Simulation summary

Compound  Space group  Method  Result
chalcopyrite cadmium germanium arsenide  I4̄2d, no. 122  r²SCAN+rVV10  n(Cd 4d) per atom summed over filled states 10; occupied Cd 4d band center relative to the valence band maximum -8.68 eV; n(Ge 4s) per atom summed over filled states 1.3; occupied Ge 4s band center relative to the valence band maximum -9.65 eV; n(Ge 4p) per atom summed over filled states 2.4; n(As 4s) per atom summed over filled states 1.7
Mo2Al13  P-1  r²SCAN  n(Mo 4d) per atom summed over filled states 5.8; E_F-referenced center of mass of the occupied Mo 4d partial DOS -2.11 eV; n(Al 3p) per atom summed over filled states 2.1; E_F-referenced center of mass of the occupied Al 3p partial DOS -4.21 eV
Ca15NiIr4O24  P2  r²SCAN+U  n(Ni 3d) per atom summed over filled states 8.2; E_F-referenced center of mass of the occupied Ni 3d partial DOS -4.38 eV; n(Ir 5d) per atom summed over filled states 6.7; E_F-referenced center of mass of the occupied Ir 5d partial DOS -3.85 eV; n(O 2p) per atom summed over filled states 5.2; E_F-referenced center of mass of the occupied O 2p partial DOS -3.74 eV
BaCuSb₂  P4/nmm, no. 129  r²SCAN+rVV10  n(Sb 5p) per atom summed over filled states 4.0; E_F-referenced center of mass of the occupied Sb 5p partial DOS -2.27 eV
La₃ScS₆  P2₁/m, no. 11  r²SCAN+rVV10  n(La 5d) per atom summed over filled states 1.7; n(La 4f) per atom summed over filled states 0.2; occupied La 4f band center relative to the valence band maximum -1.48 eV; n(Sc 3d) per atom summed over filled states 1.5; n(S 3p) per atom summed over filled states 4.7; occupied S 3p band center relative to the valence band maximum -1.99 eV
triniobium octabromide (Nb₃Br₈)  P3̄m1, no. 164  r²SCAN+rVV10  n(Nb 4d) per atom summed over filled states 4.0; occupied Nb 4d band center relative to the valence band maximum -3.01 eV; n(Br 4p) per atom summed over filled states 5.2; occupied Br 4p band center relative to the valence band maximum -4.23 eV
LaRhAu₂  I4/mmm, no. 139  r²SCAN  n(La 5d) per atom summed over filled states 2.3; E_F-referenced center of mass of the occupied La 5d partial DOS -2.89 eV; n(La 4f) per atom summed over filled states 0.3; E_F-referenced center of mass of the occupied La 4f partial DOS -2.01 eV; n(Rh 4d) per atom summed over filled states 8.5; E_F-referenced center of mass of the occupied Rh 4d partial DOS -1.66 eV
hafnium pyroarsenate (HfAs₂O₇)  P2₁/c, no. 14  r²SCAN  n(Hf 5d) per atom summed over filled states 1.7; occupied Hf 5d band center relative to the valence band maximum -3.08 eV; n(As 4s) per atom summed over filled states 0.5; occupied As 4s band center relative to the valence band maximum -8.41 eV; n(As 4p) per atom summed over filled states 1.1; occupied As 4p band center relative to the valence band maximum -4.53 eV
C₁₄H₁₉NO₃  Cc, no. 9  r²SCAN+rVV10  n(C 2p) per atom summed over filled states 2.8; occupied C 2p band center relative to the valence band maximum -5.02 eV; n(H 1s) per atom summed over filled states 0.7; occupied H 1s band center relative to the valence band maximum -5.43 eV; n(O 2p) per atom summed over filled states 4.5; occupied O 2p band center relative to the valence band maximum -4.26 eV
LiOsF6  R-3  r²SCAN  n(Os 5d) per atom summed over filled states 4.9; occupied Os 5d band center relative to the valence band maximum -4.39 eV; n(F 2p) per atom summed over filled states 5.5; occupied F 2p band center relative to the valence band maximum -4.05 eV
La₃CoSb  Pm3̄m, no. 221  r²SCAN+rVV10  n(Sb 5s) per atom summed over filled states 1.6; E_F-referenced center of mass of the occupied Sb 5s partial DOS -9.34 eV; n(Sb 5p) per atom summed over filled states 3.8; E_F-referenced center of mass of the occupied Sb 5p partial DOS -2.63 eV
Ba₅IrBi₂  Pnma, no. 62  r²SCAN+rVV10  n(Ba 5p) per atom summed over filled states 6.0; E_F-referenced center of mass of the occupied Ba 5p partial DOS -14.11 eV; n(Ir 5d) per atom summed over filled states 8.8; E_F-referenced center of mass of the occupied Ir 5d partial DOS -1.99 eV; n(Bi 6s) per atom summed over filled states 1.8; E_F-referenced center of mass of the occupied Bi 6s partial DOS -10.17 eV
Li₄CrRhO₆  P1, no. 1  r²SCAN+U  n(Cr 3d) per atom summed over filled states 4.0; occupied Cr 3d band center relative to the valence band maximum -3.38 eV; n(Rh 4d) per atom summed over filled states 7.0; occupied Rh 4d band center relative to the valence band maximum -3.51 eV; n(O 2p) per atom summed over filled states 5.0; occupied O 2p band center relative to the valence band maximum -3.49 eV
Au₂InBi  Pm, no. 6  r²SCAN  n(Au 5d) per atom summed over filled states 9.6; E_F-referenced center of mass of the occupied Au 5d partial DOS -4.77 eV; n(In 5s) per atom summed over filled states 1.5; E_F-referenced center of mass of the occupied In 5s partial DOS -5.01 eV; n(In 5p) per atom summed over filled states 1.9; E_F-referenced center of mass of the occupied In 5p partial DOS -3.60 eV
Ca₆AgIn₃  P2₁/m, no. 11  r²SCAN  n(Ag 4d) per atom summed over filled states 9.9; E_F-referenced center of mass of the occupied Ag 4d partial DOS -4.94 eV; n(In 5s) per atom summed over filled states 1.5; E_F-referenced center of mass of the occupied In 5s partial DOS -5.27 eV; n(In 5p) per atom summed over filled states 3.2; E_F-referenced center of mass of the occupied In 5p partial DOS -1.43 eV
Mg₆NiO₈  Fm3̄m, no. 225  r²SCAN+U  n(Ni 3d) per atom summed over filled states 8.0; occupied Ni 3d band center relative to the valence band maximum -3.13 eV; n(O 2p) per atom summed over filled states 5.4; occupied O 2p band center relative to the valence band maximum -1.88 eV